Computed values

orthorhombic C2Ir (space group #71) (in the IrB2 lattice) was studied in DFT-LDA, where its density of states within about 0.4 eV of the Fermi level equals 0.492 states/eV per atom. Within TM, TiZrGe (space group P4/nmm) is found to have a density of states within about 0.4 eV of the Fermi level of 0.849 states/eV per atom. Within hybrid DFT (HSE06), hexagonal AuBa2Cu (space group #194) is found to have a density of states within about 0.4 eV of the Fermi level of 0.613 states/eV per atom, a shear modulus (Hill average) of 7.97 GPa, a Young's modulus (Hill average) of 20.84 GPa, an elastic constant C11 of 42.28 GPa, an elastic constant C12 of 18.35 GPa and an elastic constant C13 of 7.87 GPa. Within DFT (PBEsol), orthorhombic AlCo3In2Ir3Sc3 (space group #44) is found to have a density of states within about 0.4 eV of the Fermi level of 0.421 states/eV per atom, a shear modulus (Hill average) of 82.65 GPa, a Young's modulus (Hill average) of 214.2 GPa, a highest zone-centre vibration of the computed cell of 321.2 cm⁻¹, an energy of mixing from ScIrCoAl and ScIrCoIn in the F-43m structure of -0.687 meV/atom and a Poisson's ratio (Hill average) of 0.296.